the second transition state in the aqueous cleavage of the Si-N bond of Si(CH3)(OH)2-NHSiH3 (a cluster model of SiCN) by water (helped by NH3), 3 further explicit waters, etchant at 1 mol/L, associative path; at this point: H transfer | ωB97M-V/SMD//B3LYP-D4 | Si-N Wiberg bond order (bond to the leaving group) 0.49 | intrinsic atomic orbital charge on the central Si 1.73 e | intrinsic atomic orbital charge on the leaving N -1.07 e
trimolybdenum silicide (Mo3Si) (Pm-3n), lithium diffusion via vacancies, Mo-substitutional, in a pair with V_Mo, rich limits at Δμ_i = 0 or zero vacancy formation energy, whichever is reached first, without other compounds | r2SCAN (remark: this method missed its lab check; diffusion in real samples may be far faster) | activation energy of diffusion with equilibrium vacancies (Mo-rich) 4.50 eV | activation energy of diffusion with equilibrium vacancies (Si-rich) 4.06 eV
zinc-blende GaAs (F-43m), interstitial Cl, charge +1 | HSE06 (partly with r2SCAN force constants) + T-matrix (remark: not checked against measurements; the defect's scattering is probably a little low; a charged defect's resonance can depend on the cell's size; from a small supercell, whose images affect the defect strongly; rough, as an atom is too loosely held to be harmonic) | lowest resonant phonon-scattering frequency (sharp or broad, from the scattering phase shifts) 1.3 THz
bare RuAl(110), surface Al atom (bonded to 6 Ru and 3 Al, and to Ru of the adsorbate; 0.2 Å below the adsorbate-free surface's top heavy atom; one of 2 alike) beside intact adsorbed (benzene)(1,3-cyclohexadiene)ruthenium, coverage 1.00 per nm² | r2SCAN ΔSCF on r2SCAN+rVV10 geometries (remark: its lab check passed, but had no case like this; partly dissociated, with a bond stretched by over 18%; its calibration, in a metal, may not carry over; at best metastable, as a reacted form is lower) | core-level Al 2p3/2 binding energy (from the Fermi level, calibrated to one measured line) 71.50 eV
aqueous cleavage of the Si-O bond of Si-OH at a bridgehead of the cage Si(OSiH2O)3SiH (a cluster model of SiO2) by water (helped by H3PO4), associative attack at 1 molar etchant, with 3 more water molecules included explicitly | ωB97M-V/C-PCM//B3LYP-D4 (remark: this method missed its lab check) | Gibbs energy of the reactant complex relative to the separated reactants (25 °C) 17.8 kJ/mol | Gibbs energy of the first transition state relative to the separated reactants (Si-O forms, 25 °C) 71.5 kJ/mol | Gibbs energy of the intermediate relative to the separated reactants (adduct, 25 °C) 60.2 kJ/mol | Gibbs energy of the second transition state relative to the separated reactants (Si-O breaks and 2 H transfers, 25 °C) 81.2 kJ/mol | Gibbs energy of the product complex relative to the separated reactants (25 °C) 41.5 kJ/mol
wurtzite GaN (P63mc), Li on Ga's site next to P on N's site, charge -1, spin 1/2, about C3v symmetry, nucleus: Ga with 4 N at 1.89 to 1.97 Å, 3.62 Å from the atom with the most spin, mean of 6 alike | r2SCAN on HSE06 geometries (remark: the isotropic part lacks core polarization; in a test radical the isotropic part was over 25% off the all-electron value) | isotropic ⁶⁹Ga hyperfine coupling a -16.4 MHz | axial ⁶⁹Ga hyperfine coupling b (A∥ = a + 2b) 0.32 MHz
reaction MoO(OH)Cl2* → MoO2Cl2* + H* on tetragonal MoSi2(110) | non-spin-polarized r2SCAN+rVV10//rev-vdW-DF2 (remark: the same calculation in rev-vdW-DF2 missed its lab check; these minima needn't be the lowest) | forward barrier from the local minimum just before the transition state 0.980 eV | reverse barrier from the local minimum just after the transition state 0.426 eV
β-Si3N4(0001) with NH2 and NH coverages of 6.0 and 6.0 nm⁻², band of the Si-N stretch of NH2 bonded to Si (3 modes per cell) at the reacting site before the step N-H* + HfCp(NMe2)3 → N-Hf(C5H5)(NMe2)2* + HNMe2, supercell cross-section 1.5 nm² | PBEsol | mean length of the stretching bonds 1.732 Å
reaction Si(C(CH3)3)(OH)2-OSiH3 + H3PO4 in water that cleaves the Si-O bond (cluster model of low-k film or silane monolayer), associative attack at 1 molar etchant, with 3 more water molecules included explicitly | ωB97M-V/SMD//B3LYP-D4 (remark: this method missed its lab check) | electronic energy of the reactant complex relative to the separated reactants -49.1 kJ/mol | electronic energy of the first transition state relative to the separated reactants (Si-O forms and H transfer) 13.7 kJ/mol | electronic energy of the first intermediate relative to the separated reactants (adduct) -9.2 kJ/mol | electronic energy of the second transition state relative to the separated reactants (H transfer) 22.4 kJ/mol | electronic energy of the second intermediate relative to the separated reactants (adduct) 22.0 kJ/mol | electronic energy of the third transition state relative to the separated reactants (H transfer) 24.8 kJ/mol
amorphous indium gallium zinc oxide with an atomic ratio of In:Ga:Zn = 3:1:1, O atom (bonded to 2 In and 1 Ga; 3.18 Å from the defect) at interstitial H (charge +1; as a hydroxyl; nearest metals Zn at 2.2 Å, In at 2.4 Å, In at 2.6 Å, Ga at 2.6 Å and In at 2.9 Å) | r2SCAN (remark: such values missed their lab check; a learned potential made the glass) | quadrupole coupling C_Q of ¹⁷O 5.74 MHz | field-gradient asymmetry η 0.60
wurtzite AlN (P63mc), W on Al's site, charge 0, spin 3/2, about Cs symmetry | PBEsol on HSE06 geometries (remark: the ground state is unsure) | net spin on all the Al atoms 0.45 electrons | net spin on all the N atoms 0.76 electrons | net spin on all the W atoms 1.80 electrons
gaseous Ni(CO)(CNMe), name: carbonyl(methyl isocyanide)nickel | G0W0@ωB97X-D3(BJ)//ωB97X-D3(BJ) (remark: not checked against measurements) | binding energy of occupied level 13 (counted from the highest, with levels of like energy grouped) 34.0 eV
a parallel bilayer of CdI2-type ZnBr2 on SnS2 in AbC BcA stacking, sites lettered from the bottom, anions in capitals, strained to a common lattice | LDA (remark: not checked against measurements) | energy relative to AbC AbC stacking 8.06 meV per unit cell | interlayer spacing between the facing atomic planes 3.059 Å | electrostatic potential step (vacuum above minus below) 117.8 mV | interlayer shear mode of rigid layers 14.8 cm-1 | interlayer breathing mode of rigid layers 30.2 cm-1
second transition state in the aqueous cleavage of the Hf-O bond of Hf(OH)3-OHf(OH)3 (a cluster model of HfO2) by oxalic acid, 3 further explicit waters, etchant at 1 mol/L, a path on which the metal first binds the new group; at this point: Hf-O forms | ωB97M-V/SMD//B3LYP-D4 | Hf-O Wiberg bond order (bond to the leaving group) 0.59 | Hf-O Wiberg bond order (forming bond) 0.06
amorphous In-Zn-O with In:Zn = 1:1, Zn atom (bonded to 4 O; 2.53 Å from the defect) at interstitial H (charge +1; as a hydroxyl; nearest metals Zn at 2.5 Å, Zn at 2.5 Å, In at 2.6 Å, Zn at 2.9 Å and Zn at 2.9 Å) | r2SCAN (remark: such values missed their lab check; a learned potential made the glass) | quadrupole coupling C_Q of ⁶⁷Zn -23.4 MHz | field-gradient asymmetry η 0.47
clean monoclinic ZrO2(-111) surface, F atom (bonded to N; one of 3 alike) of intact adsorbed NF3, coverage 0.75 × 10¹⁴ cm⁻² | r2SCAN ΔSCF on r2SCAN+rVV10 geometries (remark: not checked against measurements; at best metastable, as a reacted form is lower) | initial-state part of the F 1s shift (relative to F bonded to N in gaseous NF3) 0.94 eV